Relaxed structures from a DFT study of the reaction O-H* + P(NMe2)3 → O-P(NMe2)2* + HNMe2 (first ligand exchange) on hydroxylated α-Al2O3(0001), with 15.3 bridging OH per nm²

They can include metastable forms, forms that only their symmetry keeps from distorting, and reference structures, such as a clean host or a free molecule. Many lattices were held, and may come from another functional. Learned potentials proposed many of the starting structures, and made any amorphous part.

A slab (49 Al, 4 C, 32 H, 2 N, 84 O and 1 P atoms), relaxed in r2SCAN+rVV10 with the first 35 atoms held:
172
Lattice="12.5758 0 0 -6.2879 10.891 0 0 0 25" pbc="T T F"
Al 0.001 0 6
Al 8.085 1.556 6
Al 3.594 3.112 6
Al -0.897 4.668 6
Al 7.187 6.224 6
Al 2.696 7.78 6
Al -1.796 9.335 6
O 11.002 0.59 6.137
O 1.299 1.069 6.137
O 3.871 1.453 6.137
O 6.511 2.146 6.137
O 9.383 2.625 6.137
O -0.621 3.009 6.137
O 2.019 3.702 6.137
O 4.892 4.181 6.137
O 7.464 4.565 6.137
O -2.472 5.258 6.137
O 0.401 5.737 6.137
O 2.972 6.121 6.137
O 5.612 6.814 6.137
O -4.091 7.293 6.137
O -1.519 7.677 6.137
O 1.121 8.369 6.137
O 3.994 8.848 6.137
O 6.565 9.233 6.137
O -3.37 9.925 6.137
O -0.498 10.404 6.137
O 2.074 10.788 6.137
Al 5.39 1.038 7.002
Al 0.899 2.594 7.002
Al 8.984 4.149 7.002
Al 4.492 5.705 7.002
Al 0.001 7.261 7.002
Al -4.49 8.817 7.002
Al 3.594 10.373 7.002
Al 2.696 0.519 7.278
Al 10.78 2.075 7.278
Al 6.289 3.631 7.279
Al 1.797 5.188 7.28
Al -2.694 6.742 7.277
Al 5.39 8.299 7.281
Al 0.899 9.855 7.278
O 4.277 0.065 8.278
O 6.788 0.559 8.276
O 9.6 0.933 8.278
O -0.214 1.624 8.278
O 2.298 2.115 8.275
O 5.108 2.486 8.275
O 7.87 3.178 8.279
O 10.381 3.671 8.273
O 0.618 4.046 8.278
O 3.375 4.737 8.286
O 5.888 5.226 8.273
O 8.699 5.6 8.275
O -1.11 6.289 8.278
O 1.401 6.784 8.279
O 4.202 7.151 8.288
O 6.969 7.847 8.277
O -3.094 8.339 8.273
O -0.279 8.71 8.278
O 2.477 9.403 8.278
O 4.992 9.896 8.275
O -4.773 10.268 8.276
Al 0.004 0.001 9.149
Al 3.597 3.108 9.147
Al -0.896 4.666 9.145
Al 7.183 6.221 9.146
Al -1.795 9.331 9.149
Al 8.087 1.555 9.151
Al 2.691 7.785 9.155
Al 5.393 1.033 9.605
Al 0.898 2.595 9.606
Al 8.981 4.149 9.603
Al 4.48 5.705 9.615
Al 0.002 7.263 9.609
Al -4.492 8.82 9.603
Al 3.593 10.377 9.606
O -0.623 3.237 10.449
O -1.53 7.898 10.447
O 8.362 0.122 10.459
O 11.19 0.482 10.465
O 1.115 0.966 10.461
O 3.874 1.673 10.456
O 6.7 2.032 10.461
O 9.198 2.521 10.463
O 2.207 3.579 10.467
O 4.712 4.071 10.456
O 7.464 4.789 10.457
O -2.285 5.146 10.453
O 0.228 5.648 10.477
O 2.948 6.337 10.503
O 5.799 6.7 10.457
O 8.293 7.188 10.455
O 1.313 8.248 10.477
O 3.809 8.744 10.45
O 6.568 9.463 10.456
O -3.186 9.813 10.462
O -0.683 10.293 10.46
Al 2.699 0.516 11.383
Al 10.783 2.081 11.382
Al 6.298 3.627 11.378
Al 1.799 5.146 11.424
Al -2.705 6.74 11.366
Al 5.403 8.308 11.37
Al 0.903 9.853 11.384
Al -0.018 0.033 11.719
Al 8.067 1.572 11.722
Al 3.589 3.116 11.708
Al -0.914 4.692 11.703
Al 7.16 6.245 11.715
Al 2.695 7.795 11.725
Al -1.817 9.355 11.718
O 4.257 7.337 12.513
O -0.27 8.874 12.527
O 6.935 0.441 12.593
H 4.833 0.588 12.643
O 9.612 1.1 12.56
O -0.418 1.558 12.621
O 2.458 2 12.606
O 5.129 2.647 12.557
O 7.668 3.097 12.623
O -2.04 3.566 12.603
H 8.426 3.709 12.642
O 0.611 4.257 12.568
O 3.203 4.639 12.601
O 6.046 5.106 12.608
H 3.938 5.276 12.59
O 8.704 5.766 12.555
O -1.332 6.226 12.601
H -0.631 6.897 12.554
O 6.777 7.773 12.617
O -2.948 8.224 12.596
H 7.541 8.376 12.635
O 2.283 9.325 12.613
O 5.153 9.787 12.607
H 3.032 9.947 12.645
O -4.766 10.445 12.566
O -2.219 10.876 12.62
H 0.33 2.183 12.651
O 1.672 6.694 12.822
H 7.268 0.136 13.441
H 2.86 1.705 13.428
H -1.618 3.277 13.418
H 6.466 4.811 13.421
H 4.372 7.575 13.432
H -2.567 7.948 13.434
H 5.572 9.473 13.414
H 9.78 1.344 13.47
H 5.301 2.906 13.463
H 0.637 4.677 13.465
H 8.876 6.033 13.459
H -0.034 8.836 13.462
H -4.604 10.72 13.469
P 1.341 7.038 14.367
H 3.964 5.659 14.709
H 2.498 4.252 14.759
N 0.81 5.481 14.956
H 4.891 7.091 15.166
N 2.793 7.344 15.192
H -1.076 6.319 15.328
H 3.751 9.232 15.287
C 3.975 6.515 15.38
C 1.705 4.449 15.479
H 1.132 3.522 15.603
H 2.016 9.23 15.654
H -0.893 4.628 15.826
C -0.39 5.601 15.779
C 2.942 8.666 15.776
H 4.061 6.166 16.418
H 2.129 4.722 16.456
H -0.165 5.916 16.81
H 3.173 8.597 16.848

A slab (49 Al, 4 C, 32 H, 2 N, 84 O and 1 P atoms), relaxed in r2SCAN+rVV10 with the first 35 atoms held:
172
Lattice="12.5758 0 0 -6.2879 10.891 0 0 0 25" pbc="T T F"
Al 0.001 0 6
Al 8.085 1.556 6
Al 3.594 3.112 6
Al -0.897 4.668 6
Al 7.187 6.224 6
Al 2.696 7.78 6
Al -1.796 9.335 6
O 11.002 0.59 6.137
O 1.299 1.069 6.137
O 3.871 1.453 6.137
O 6.511 2.146 6.137
O 9.383 2.625 6.137
O -0.621 3.009 6.137
O 2.019 3.702 6.137
O 4.892 4.181 6.137
O 7.464 4.565 6.137
O -2.472 5.258 6.137
O 0.401 5.737 6.137
O 2.972 6.121 6.137
O 5.612 6.814 6.137
O -4.091 7.293 6.137
O -1.519 7.677 6.137
O 1.121 8.369 6.137
O 3.994 8.848 6.137
O 6.565 9.233 6.137
O -3.37 9.925 6.137
O -0.498 10.404 6.137
O 2.074 10.789 6.137
Al 5.391 1.038 7.002
Al 0.899 2.594 7.002
Al 8.984 4.149 7.002
Al 4.492 5.705 7.002
Al 0.001 7.261 7.002
Al -4.49 8.817 7.002
Al 3.594 10.373 7.002
Al 2.695 0.519 7.277
Al 10.78 2.075 7.279
Al 6.289 3.631 7.278
Al 1.797 5.187 7.279
Al -2.693 6.742 7.277
Al 5.389 8.298 7.28
Al 0.899 9.854 7.279
O 4.276 0.066 8.277
O 6.788 0.559 8.275
O 9.598 0.932 8.275
O -0.214 1.622 8.277
O 2.297 2.115 8.274
O 5.106 2.487 8.274
O 7.868 3.18 8.278
O 10.38 3.672 8.276
O 0.615 4.043 8.276
O 3.376 4.738 8.279
O 5.888 5.23 8.278
O 8.7 5.6 8.276
O -1.114 6.29 8.278
O 1.4 6.78 8.281
O 4.206 7.156 8.28
O 6.97 7.846 8.277
O -3.093 8.338 8.275
O -0.282 8.71 8.276
O 2.483 9.4 8.286
O 4.988 9.891 8.282
O -4.773 10.268 8.274
Al 8.088 1.555 9.147
Al 3.593 3.112 9.145
Al 7.187 6.225 9.144
Al -1.794 9.333 9.146
Al 0.003 0 9.151
Al -0.896 4.666 9.15
Al 2.696 7.774 9.159
Al 5.386 1.04 9.603
Al 0.895 2.593 9.607
Al 8.979 4.153 9.606
Al 4.489 5.706 9.609
Al -0.002 7.259 9.608
Al -4.491 8.818 9.603
Al 3.594 10.37 9.612
O 4.701 4.066 10.45
O 6.571 9.462 10.447
O 8.361 0.126 10.456
O 11.188 0.485 10.455
O 1.113 0.964 10.464
O 3.865 1.671 10.455
O 6.694 2.035 10.457
O 9.195 2.524 10.461
O -0.622 3.233 10.46
O 2.2 3.587 10.46
O 7.453 4.795 10.453
O -2.289 5.145 10.465
O 0.213 5.627 10.459
O 2.985 6.347 10.484
O 5.778 6.72 10.473
O 8.298 7.186 10.456
O -1.52 7.9 10.461
O 1.303 8.259 10.461
O 3.803 8.725 10.49
O -3.184 9.809 10.461
O -0.688 10.3 10.456
Al 2.694 0.51 11.382
Al 10.78 2.073 11.381
Al 6.283 3.627 11.384
Al 1.799 5.183 11.391
Al -2.692 6.737 11.384
Al 5.404 8.327 11.384
Al 0.891 9.862 11.369
Al 12.558 0.023 11.724
Al 8.06 1.588 11.713
Al 3.564 3.113 11.706
Al -0.916 4.685 11.717
Al 7.168 6.244 11.701
Al 2.656 7.798 11.736
Al -1.822 9.349 11.713
O 5.994 5.129 12.534
O 5.134 9.788 12.539
O 6.927 0.456 12.596
H 4.826 0.595 12.634
O 9.596 1.107 12.567
O -0.425 1.542 12.628
O 2.445 1.986 12.603
O 5.109 2.651 12.554
O 7.646 3.104 12.618
O -2.041 3.553 12.606
O 0.623 4.206 12.572
O 3.178 4.631 12.61
H 3.972 5.19 12.589
O 8.699 5.764 12.558
O -1.318 6.206 12.625
O 1.544 6.648 12.588
H -0.556 6.813 12.646
O 6.751 7.755 12.603
O -2.941 8.215 12.608
O -0.279 8.888 12.569
O 2.259 9.355 12.597
H 3.029 9.954 12.573
O -4.764 10.423 12.558
O -2.218 10.871 12.621
H 0.326 2.163 12.654
H 8.383 3.738 12.657
H 7.482 8.396 12.664
O 4.133 7.442 12.804
H 7.336 0.171 13.418
H 2.858 1.705 13.424
H -1.629 3.265 13.426
H 1.986 6.417 13.432
H -2.526 7.919 13.423
H 5.317 9.438 13.432
H 9.757 1.399 13.465
H 5.307 2.879 13.463
H 0.788 4.524 13.462
H 6.159 5.006 13.473
H 8.853 6.02 13.468
H -0.158 9.208 13.464
H -4.605 10.677 13.468
P 4.491 7.08 14.336
H 1.825 8.471 14.65
H 3.333 9.841 14.732
N 2.931 6.724 15.011
N 4.997 8.59 15.021
H 4.782 10.649 15.334
H 0.911 7.143 15.37
C 1.877 7.666 15.382
C 4.178 9.733 15.409
H 3.686 4.842 15.544
H 6.82 7.66 15.457
H 6.807 9.419 15.687
H 1.947 5.049 15.808
C 6.219 8.5 15.809
C 2.923 5.548 15.872
H 2.024 8.078 16.39
H 3.813 9.652 16.443
H 3.1 5.798 16.93
H 6.019 8.37 16.884

A slab (49 Al, 4 C, 32 H, 2 N, 84 O and 1 P atoms), relaxed in r2SCAN+rVV10 with the first 35 atoms held:
172
Lattice="12.5758 0 0 -6.2879 10.891 0 0 0 25" pbc="T T F"
Al 0.001 0 6
Al 8.085 1.556 6
Al 3.594 3.112 6
Al -0.897 4.668 6
Al 7.187 6.224 6
Al 2.696 7.78 6
Al -1.796 9.335 6
O 11.002 0.59 6.137
O 1.299 1.069 6.137
O 3.871 1.453 6.137
O 6.511 2.146 6.137
O 9.383 2.625 6.137
O -0.621 3.009 6.137
O 2.019 3.702 6.137
O 4.892 4.181 6.137
O 7.464 4.565 6.137
O -2.472 5.258 6.137
O 0.401 5.737 6.137
O 2.972 6.121 6.137
O 5.612 6.814 6.137
O -4.091 7.293 6.137
O -1.519 7.677 6.137
O 1.121 8.369 6.137
O 3.994 8.848 6.137
O 6.565 9.233 6.137
O -3.37 9.925 6.137
O -0.498 10.404 6.137
O 2.074 10.788 6.137
Al 5.39 1.038 7.002
Al 0.899 2.594 7.002
Al 8.984 4.149 7.002
Al 4.492 5.705 7.002
Al 0.001 7.261 7.002
Al -4.49 8.817 7.002
Al 3.594 10.373 7.002
Al 2.696 0.519 7.278
Al 10.78 2.075 7.278
Al 6.289 3.631 7.278
Al 1.797 5.188 7.28
Al -2.694 6.742 7.278
Al 5.39 8.299 7.28
Al 0.899 9.855 7.278
O 4.277 0.065 8.278
O 6.789 0.559 8.276
O 9.6 0.933 8.278
O -0.214 1.624 8.278
O 2.297 2.115 8.275
O 5.108 2.487 8.275
O 7.87 3.178 8.279
O 10.381 3.671 8.273
O 0.618 4.046 8.278
O 3.375 4.737 8.286
O 5.888 5.226 8.273
O 8.699 5.6 8.275
O -1.11 6.289 8.278
O 1.401 6.784 8.279
O 4.202 7.151 8.287
O 6.969 7.847 8.277
O -3.094 8.338 8.273
O -0.279 8.71 8.278
O 2.477 9.403 8.278
O 4.992 9.896 8.275
O -4.773 10.268 8.276
Al 0.003 0.001 9.149
Al 3.597 3.108 9.147
Al -0.896 4.666 9.145
Al 7.184 6.221 9.146
Al -1.795 9.332 9.149
Al 8.088 1.555 9.151
Al 2.691 7.785 9.154
Al 5.393 1.033 9.606
Al 0.898 2.595 9.607
Al 8.981 4.149 9.604
Al 4.48 5.705 9.614
Al 0.001 7.263 9.609
Al -4.492 8.82 9.603
Al 3.594 10.377 9.606
O -1.53 7.898 10.447
O 3.81 8.744 10.449
O 8.362 0.122 10.459
O 11.19 0.481 10.465
O 1.115 0.966 10.461
O 3.874 1.673 10.456
O 6.7 2.032 10.462
O 9.198 2.521 10.463
O -0.622 3.238 10.451
O 2.206 3.579 10.468
O 4.712 4.071 10.456
O 7.464 4.789 10.457
O -2.285 5.146 10.453
O 0.227 5.648 10.476
O 2.948 6.337 10.501
O 5.799 6.7 10.457
O 8.293 7.187 10.455
O 1.313 8.249 10.475
O 6.568 9.463 10.455
O -3.185 9.813 10.461
O -0.683 10.293 10.46
Al 2.7 0.516 11.381
Al 10.784 2.081 11.382
Al 6.298 3.627 11.378
Al 1.799 5.148 11.422
Al -2.706 6.74 11.366
Al 5.403 8.308 11.371
Al 0.902 9.853 11.384
Al -0.017 0.032 11.719
Al 8.067 1.572 11.722
Al 3.589 3.116 11.708
Al -0.915 4.693 11.703
Al 7.159 6.245 11.715
Al 2.696 7.796 11.721
Al -1.817 9.355 11.718
O 4.256 7.337 12.513
O -0.27 8.874 12.527
O 6.935 0.441 12.593
H 4.833 0.588 12.644
O 9.613 1.1 12.56
O -0.417 1.557 12.621
O 2.456 2.001 12.604
O 5.128 2.647 12.557
O 7.668 3.097 12.624
O -2.039 3.565 12.604
H 8.426 3.708 12.642
O 0.61 4.261 12.571
O 3.202 4.64 12.601
O 6.046 5.106 12.607
H 3.937 5.278 12.591
O 8.703 5.766 12.555
O -1.333 6.226 12.601
H -0.631 6.896 12.555
O 6.778 7.773 12.617
O -2.949 8.224 12.596
H 7.543 8.375 12.632
O 2.283 9.324 12.61
O 5.155 9.786 12.608
H 3.032 9.947 12.644
O -4.764 10.441 12.56
O -2.219 10.876 12.62
H 0.332 2.18 12.653
O 1.672 6.695 12.815
H 7.266 0.136 13.441
H 2.853 1.705 13.428
H -1.619 3.277 13.42
H 6.465 4.811 13.421
H 4.354 7.582 13.433
H -2.568 7.946 13.434
H 5.577 9.469 13.412
H 9.783 1.34 13.471
H 5.3 2.907 13.463
H 0.633 4.691 13.462
H 8.877 6.031 13.459
H -0.032 8.833 13.462
H -4.59 10.694 13.467
P 1.356 7.047 14.363
H 2.475 4.241 14.74
H 3.959 5.629 14.715
N 0.812 5.501 14.959
H 4.913 7.043 15.163
N 2.821 7.346 15.167
H 3.812 9.218 15.252
H -1.043 6.392 15.366
C 3.983 6.493 15.376
C 1.689 4.446 15.466
H 1.096 3.531 15.582
H 2.076 9.251 15.6
C 2.989 8.671 15.738
H -0.928 4.672 15.781
C -0.387 5.626 15.782
H 2.122 4.698 16.444
H 4.05 6.154 16.419
H -0.154 5.883 16.827
H 3.208 8.61 16.813
